Compound & Case & Theory & Remark & Shortest bond length between an Ta atom of the adsorbate and an Co atom of the surface [Å] \\
\hline
Ta(NtBu)(NEt2)3 adsorbed on bare Co(0001) & coverage 0.68 per nm², intact & rev-vdW-DF2 & partly dissociated, with a bond stretched by over 18% & 2.57 \\